bare W(110) surface, reaction Si(OH)(OtBu)3 → Si(OH)(OtBu)2* + OtBu* (Si(OH)(OtBu)3 = tris(tert-butoxy)(hydroxy)silane) at a full inhibitor layer of aniline (bound by aniline → C6H6N* + ½ H2; 2.7 per nm²), A = 1.48 nm², P = 10 Pa by transition-state theory on r2SCAN+rVV10 (remark: not checked against measurements; from a constrained structure, not a true saddle; with estimated vibrations) => log10 of the surface reaction rate constant relative to the adsorbed state, k in s⁻¹, T = 250 °C -48.8
pristine (100) surface of TiN, reaction MoO2Cl2 → MoO2Cl2* (between the inhibitors) at a full inhibitor layer of butylsilane (bound by SiH3(nBu) → SiC4H11* + ½ H2; 5.6 per nm²), A = 1.78 nm², P = 10 Pa by transition-state theory on r2SCAN+rVV10 (remark: not checked against measurements; from a constrained structure, not a true saddle; the reference layer relaxed to a lower form; the top may be a constrained point on the way into the layer; with estimated vibrations) => log10 of the net rate per site in s⁻¹ at 250 °C, ignoring competing reactions -27.6, log10 of the net rate per site in s⁻¹ at 400 °C, ignoring competing reactions -21.5, log10 of the net rate per site in s⁻¹ at 550 °C, ignoring competing reactions -17.6
bare Mo(110) surface, reaction Mo(CO)6 → Mo(CO)5* + CO* at a full inhibitor layer of 2,2,6,6-tetramethyl-3,5-heptanedione (enol) (bound by Hthd → C11H19O2* + ½ H2; 1.3 per nm²), A = 1.54 nm², P = 10 Pa by transition-state theory on rev-vdW-DF2//r2SCAN+rVV10 (remark: not checked against measurements; from a constrained structure, not a true saddle; the rate leaves out the wait in a deeper state, so may be far too fast; the top may be a constrained point on the way into the layer; with estimated vibrations) => log10 of the net rate per site in s⁻¹ at 150 °C, ignoring competing reactions -0.2, log10 of the net rate per site in s⁻¹ at 250 °C, ignoring competing reactions -0.7, log10 of the net rate per site in s⁻¹ at 350 °C, ignoring competing reactions -1.1
amorphous HfO2 with 6.7 OH per nm², reaction [C6H6N]* + Hf(OiPr)4 → OiPr* + [C6H6N]Hf(OiPr)3 (Hf(OiPr)4 = tetraisopropoxohafnium) at a full inhibitor layer of aniline (bound by aniline + OH* → C6H6N* + H2O; 4.2 per nm²), less one molecule per cell,, 1.19 nm² cell by ωB97M-V//r2SCAN+rVV10 (remark: not checked against measurements; from a constrained structure, not a true saddle; one patch of a glass that a learned potential made) => transition-state energy relative to the separated reactants -0.79 eV
disordered RuO2 layer on Ru(0001), with 3.8 OH per nm² (a model of ruthenium's native oxide), reaction O-H* + Mo(NMe2)4 → O-Mo(NMe2)3* + HNMe2 (Mo(NMe2)4 = tetrakis(dimethylamido)molybdenum), 1.57 nm² cell by RPBE//r2SCAN+rVV10 (remark: r2SCAN+rVV10 missed its lab check on barriers; a lower path may exist; includes a change of the surface's moments; includes a rearrangement of the surface; its electronic state is in doubt; one patch of a glass that a learned potential made) => ETS − EIS, with the adsorbed state as initial state (IS) -0.62 eV
Cl-terminated Si(100)-(2×1), one Cl per surface dimer atom, reaction Hf(MeCp)2Me(OMe) → HfC13H17O(Cl)* + CH3* (in which the surface's Si-Cl bond parts, with what it took from the surface in brackets; Hf(MeCp)2Me(OMe) = methoxo(methyl)bis(methylcyclopentadienyl)hafnium), A = 1.18 nm², P = 10 Pa by transition-state theory on HSE06-D3(BJ)//r2SCAN+rVV10 (remark: r2SCAN+rVV10 missed its lab check on sticking probabilities; with estimated vibrations) => log10 of the surface reaction rate constant relative to the adsorbed state, k in s⁻¹, T = 250 °C -5.8
bare Cu(111), reaction Ru(tmm)(CO)3 → Ru(tmm)(CO)2* + CO* (Ru(tmm)(CO)3 = tricarbonyl(trimethylenemethane)ruthenium) at a full inhibitor layer of butanoic acid (bound by nPrCOOH → C4H7O2* + ½ H2; 6.1 per nm²), less one molecule per cell,, 1.48 nm² cell by optB88-vdW//r2SCAN+rVV10 (remark: not checked against measurements; an unconfirmed saddle; the inhibitors move aside, over an unknown barrier) => transition-state energy relative to the separated reactants 2.03 eV, ETS − EIS, with the adsorbed state as initial state (IS) 2.57 eV, TS energy on the inhibited surface relative to that on the uninhibited surface, each at its best site 2.07 eV
OH-terminated amorphous SiO2 (4.1 OH nm⁻²), reaction O-[C10H23Si]* + HfCp(NMe2)3 → O-Hf(C5H5)(NMe2)2* + [C10H23Si]NMe2 (HfCp(NMe2)3 = (cyclopentadienyl)tris(dimethylamido)hafnium) at a full inhibitor layer of (dimethylamino)dimethyl(octyl)silane (bound by SiMe2(nOct)(NMe2) + H* → SiC10H23* + C2H7N; 2.8 per nm²), less one molecule per cell,, A = 1.45 nm², P = 10 Pa by transition-state theory on HSE06-D3(BJ)//r2SCAN+rVV10 (remark: not checked against measurements; one patch of a glass that a learned potential made; the reference layer relaxed to a lower form; the slab has a lower form; with estimated vibrations) => log10 of the surface reaction rate constant relative to the adsorbed state, k in s⁻¹, T = 250 °C -20.2
bare Ru(0001), (1,3-cyclohexadiene)(methylcyclopentadienyl)iridium adsorbed, 1.01 nm² cell, gas at 10 Pa by transition-state theory on r2SCAN+rVV10 (remark: crowded by its periodic images; the adsorbed molecule has a nearly broken bond) => base-10 logarithm of the equilibrium fractional coverage of the intact adsorbate at 250 °C, without reactions 0.0
bare Pt(111) surface, reaction MoCl5 → MoCl4* + Cl* at a full inhibitor layer of pyridine (bound by pyridine → C5H4N* + ½ H2; 4.2 per nm²), lateral cell area: 1.67 nm² by r2SCAN+rVV10 (remark: not checked against measurements) => transition-state energy relative to the separated reactants -1.30 eV, TS energy on the inhibited surface relative to that on the uninhibited surface, each at its best site 1.80 eV
OH-terminated amorphous Al2O3 (7.2 OH nm⁻²), reaction O-H* + MoO2(acac)2 → O-MoO2(acac)* + Hacac (MoO2(acac)2 = bis(acetylacetonato)dioxomolybdenum) at a full inhibitor layer of acetylacetone (enol) (bound by Hacac + OH* → C5H7O2* + H2O; 3.6 per nm²), less one molecule per cell,, lateral cell area: 1.11 nm² by rev-vdW-DF2//r2SCAN+rVV10 (remark: not checked against measurements; one patch of a glass that a learned potential made; the inhibitors move aside, over an unknown barrier; the slab has a lower form) => reaction energy to the adsorbed products, relative to the separated reactants -0.17 eV, overall energy change of reaction from isolated reactants to isolated products 0.08 eV
pristine (100) surface of TiC, tetrakis(dimethylamido)hafnium adsorbed, lateral cell area: 1.21 nm² by rev-vdW-DF2//r2SCAN+rVV10 (remark: not checked against measurements) => molecular adsorption energy, E(surface + molecule) − E(surface) − E(molecule) -2.31 eV